First-principles data

Within DFT (r2SCAN), Ni3In2Te2 (space group R-3m) is found to have a site moments (Ni) of 0.12 μB.